- γ-MoC in P-6m2: BLYP density of states within about 0.4 eV of the Fermi level 0.238 states/eV per atom